Relaxed structures from a DFT study of Sc on Hf's site next to Sn on Hf's site in HfO2 (P21/c)

They can include metastable forms, forms that only their symmetry keeps from distorting, and reference structures, such as a clean host or a free molecule. Many lattices were held, and may come from another functional. Learned potentials proposed many of the starting structures, and made any amorphous part.

A supercell with the defect (46 Hf, 96 O, 1 Sc and 1 Sn atoms, net moment 1 μB), relaxed in HSE06:
144
Lattice="-4.2489 10.3633 -5.2169 4.2489 10.3633 5.2169 11.0918 -5.1816 -5.2374" pbc="T T T"
Sc 7.679 5.277 -8.87
O 6.132 6.496 -7.93
O 6.62 3.757 -7.692
O 6.656 9.014 -7.734
O 8.441 0.893 -7.052
O 8.499 6.09 -7.068
O 8.49 11.228 -7.065
O 3.353 6.041 -7.032
Hf 5.077 4.964 -6.757
Hf 5.088 10.129 -6.759
Sn 7.327 2.416 -6.265
Hf 7.3 7.531 -6.329
Hf 2.19 7.554 -6.313
O 9.022 -1.713 -6.03
O 3.897 3.466 -6.011
O 9.042 3.482 -6.028
O -1.202 8.642 -6.031
O 3.906 8.637 -6.031
O 9.009 8.653 -6.024
O 10.871 -3.893 -5.369
O 5.762 1.287 -5.374
O 10.86 6.437 -5.356
O 10.848 11.602 -5.374
O 10.851 1.249 -5.348
O 0.627 6.441 -5.34
O 5.732 6.429 -5.33
O 0.618 11.638 -5.342
O 5.727 11.614 -5.348
O 6.229 3.93 -5.111
O 1.104 9.119 -5.117
O 6.211 9.101 -5.118
O 8.035 12.063 -4.45
O 8.069 1.72 -4.416
O 2.932 6.905 -4.425
O 8.052 6.881 -4.442
O -2.111 12.037 -4.424
O 2.925 12.09 -4.429
Hf 9.758 7.981 -4.156
Hf 9.752 13.144 -4.155
Hf 9.781 -2.416 -4.146
Hf 4.645 2.808 -4.142
Hf 9.789 2.815 -4.135
Hf -0.476 8.002 -4.139
Hf 4.653 7.984 -4.146
Hf -0.346 13.222 -4.139
Hf 4.651 13.167 -4.146
Hf 6.894 0.207 -3.71
Hf 11.983 0.205 -3.717
Hf 1.752 5.413 -3.702
Hf 6.878 5.397 -3.698
Hf 11.993 5.397 -3.712
Hf 1.768 10.572 -3.695
Hf 6.866 10.57 -3.704
Hf 11.961 10.589 -3.727
Hf 6.874 15.757 -3.705
O 8.6 -0.886 -3.424
O 3.467 4.311 -3.412
O 8.59 4.304 -3.414
O -1.613 9.508 -3.425
O 3.48 9.493 -3.418
O 8.569 9.466 -3.417
O 3.484 14.681 -3.422
O 8.593 14.666 -3.422
O 10.368 11.634 -2.806
O 5.314 1.325 -2.747
O 10.428 1.325 -2.741
O 0.185 6.527 -2.724
O 5.31 6.516 -2.729
O 10.422 6.503 -2.742
O 0.218 11.725 -2.732
O 5.301 11.695 -2.733
O 5.306 16.881 -2.737
O 5.787 -1.336 -2.511
O 5.777 3.843 -2.505
O 10.901 3.843 -2.511
O 0.653 3.867 -2.503
O 0.685 9.04 -2.5
O 5.78 9.026 -2.501
O 10.896 9.011 -2.521
O 0.689 14.23 -2.509
O 5.785 14.205 -2.503
O 2.494 0.885 -1.751
O 7.621 0.861 -1.822
O 2.5 6.064 -1.822
O 7.619 6.056 -1.814
O 12.734 6.059 -1.828
O 2.509 11.237 -1.811
O 7.61 11.237 -1.822
O 2.506 16.427 -1.816
Hf -0.911 10.165 -1.555
Hf 9.342 10.158 -1.559
Hf 4.223 -0.218 -1.53
Hf -0.934 4.988 -1.525
Hf 4.212 4.975 -1.54
Hf 9.337 4.969 -1.538
Hf 4.22 10.149 -1.529
Hf -0.9 15.314 -1.524
Hf 4.222 15.336 -1.536
Hf 1.286 2.413 -1.133
Hf 6.459 2.369 -1.111
Hf 11.553 2.364 -1.103
Hf 1.32 7.563 -1.089
Hf 6.447 7.564 -1.094
Hf 11.559 7.556 -1.103
Hf 1.331 12.735 -1.082
Hf 6.44 12.736 -1.088
Hf 1.316 17.932 -1.081
O 3.044 3.474 -0.787
O 8.162 3.458 -0.818
O 13.245 3.466 -0.824
O 3.041 8.647 -0.801
O 8.157 8.656 -0.807
O 3.039 13.836 -0.805
O 4.881 6.446 -0.122
O 9.989 6.445 -0.128
O 4.875 11.623 -0.118
O 0.26 3.908 0.115
O 5.384 3.947 0.1
O 10.463 3.924 0.1
O 0.243 9.101 0.117
O 5.352 9.115 0.114
O 10.467 9.122 0.094
O 0.235 14.281 0.102
O 5.348 14.293 0.109
O 0.198 19.432 0.1
O 2.079 6.877 0.791
O 7.191 6.922 0.794
O 12.297 6.893 0.783
O 2.074 12.084 0.796
O 7.182 12.078 0.81
O 2.059 17.27 0.793
Hf 3.78 7.991 1.08
Hf 8.907 8.004 1.069
Hf 3.775 13.187 1.074
Hf 6.031 5.431 1.523
Hf 5.998 10.575 1.525
O 2.585 4.222 1.81
O 2.615 9.492 1.815
O 7.721 9.506 1.811
O 2.596 14.685 1.815
O 4.439 6.519 2.484
O 4.451 11.716 2.484
O 4.922 9.043 2.722
Hf 3.358 10.146 3.72
